{"formula": "LaRh6Ge4", "sg": "P-6m2", "case": "(20-21) surface, ending in RhGe over Rh and, on the other side, ending in Ge over 2 Ge", "xc": "r²SCAN", "surface energy averaged over both terminations [J m-2]": 1.61, "directionally averaged mean tensile surface stress f [N/m]": 2.0}
{"formula": "Sr14Sn3As12", "sg": "R3", "case": "(10-11) surface, ending in Sr over As", "xc": "r2SCAN+rVV10", "surface energy averaged over both terminations [J m-2]": 0.79, "directionally averaged mean tensile surface stress f [N/m]": 0.4}
{"formula": "tetragonal Cd2SnGeAs4", "sg": "I-4", "case": "(101) face, outermost layer a half layer of As, subsurface Cd, As and Sn and, on the other side, outermost layer a half layer of As, subsurface Cd", "xc": "r2SCAN+rVV10", "surface energy averaged over both terminations [J m-2]": 0.78, "directionally averaged mean tensile surface stress f [N/m]": 1.7}
{"formula": "AlCr4Se8", "sg": "F-43m", "case": "(111) surface, ending in Cr over 3 Se and, on the other side, ending in Al over 4 Se", "xc": "r²SCAN", "surface energy averaged over both terminations [J m-2]": 0.52, "directionally averaged mean tensile surface stress f [N/m]": 0.5}
{"formula": "orthorhombic Sc3Ir4Al", "sg": "Pmmm", "case": "(010) face, outermost layer ScIr2Al, subsurface Sc2Ir2 and, on the other side, outermost layer Sc2Ir2, subsurface ScIr2Al", "xc": "r²SCAN", "surface energy averaged over both terminations [J m-2]": 2.15, "directionally averaged mean tensile surface stress f [N/m]": 3.4}
{"formula": "orthorhombic V2Al5Ge5", "sg": "Cmcm", "case": "(021) face, outermost layer a half layer of Ge, subsurface Al and Al and, on the other side, outermost layer a half layer of Ge, subsurface Al", "xc": "r²SCAN", "surface energy averaged over both terminations [J m-2]": 1.06, "directionally averaged mean tensile surface stress f [N/m]": 1.9}
{"formula": "La2C3", "sg": "I-43d", "case": "(211) surface, ending in La over C and C and, on the other side, ending in La over La and C", "xc": "r²SCAN", "surface energy averaged over both terminations [J m-2]": 0.89, "directionally averaged mean tensile surface stress f [N/m]": 0.7}
{"formula": "tetragonal AgIn3As2Te2", "sg": "P-4m2", "case": "(101) face, outermost layer As, subsurface In and Te and, on the other side, outermost layer In, subsurface As and Ag", "xc": "r2SCAN+rVV10", "surface energy averaged over both terminations [J m-2]": 0.65, "directionally averaged mean tensile surface stress f [N/m]": 0.4}
{"formula": "hexagonal NiPdAs", "sg": "P-62m", "case": "(11-21) face, outermost layer NiAs, subsurface Pd and, on the other side, outermost layer 2 As, subsurface 2 Pd", "xc": "r²SCAN", "surface energy averaged over both terminations [J m-2]": 0.85, "directionally averaged mean tensile surface stress f [N/m]": 2.4}
{"formula": "orthorhombic TiBi2", "sg": "Fddd", "case": "(001) face, outermost layer 2 Bi, subsurface Bi and, on the other side, outermost layer Bi, subsurface 2 Ti", "xc": "r²SCAN", "surface energy averaged over both terminations [J m-2]": 0.67, "directionally averaged mean tensile surface stress f [N/m]": 2.3}
{"formula": "Zr6CON", "sg": "P42nm", "case": "(101) surface, ending in Zr over O, Zr, Zr and C and, on the other side, ending in Zr over N, Zr, Zr and C", "xc": "r²SCAN", "surface energy averaged over both terminations [J m-2]": 2.01, "directionally averaged mean tensile surface stress f [N/m]": 1.7}
{"formula": "YCo2Si", "sg": "Cmcm", "case": "(010) surface, ending in half a plane of Y over Co and, on the other side, ending in half a plane of Y over Si", "xc": "r²SCAN", "surface energy averaged over both terminations [J m-2]": 1.92, "directionally averaged mean tensile surface stress f [N/m]": 0.9}
{"formula": "orthorhombic Ti3SiC", "sg": "Cmcm", "case": "(001) face, outermost layer Ti, subsurface C and, on the other side, outermost layer TiSi, subsurface Ti", "xc": "r²SCAN", "surface energy averaged over both terminations [J m-2]": 2.46, "directionally averaged mean tensile surface stress f [N/m]": 2.4}
{"formula": "monoclinic Ba7SrPd3", "sg": "Cm", "case": "(110) face, outermost layer Pd, subsurface BaSr and, on the other side, outermost layer 2 Ba, subsurface 2 Ba and 2 Pd", "xc": "r2SCAN+rVV10", "surface energy averaged over both terminations [J m-2]": 0.48, "directionally averaged mean tensile surface stress f [N/m]": 0.0}
{"formula": "orthorhombic ZrTi", "sg": "Amm2", "case": "(100) face, outermost layer Zr2Ti3, subsurface Zr3Ti2 and, on the other side, outermost layer Zr3Ti2, subsurface Zr2Ti3", "xc": "r²SCAN", "surface energy averaged over both terminations [J m-2]": 1.90, "directionally averaged mean tensile surface stress f [N/m]": 1.7}
{"formula": "Zr5Al3", "sg": "I4/mcm", "case": "(110) surface, ending in 2 Zr over Al and, on the other side, ending in Zr2Al2 over 2 Zr", "xc": "r²SCAN", "surface energy averaged over both terminations [J m-2]": 1.81, "directionally averaged mean tensile surface stress f [N/m]": 1.6}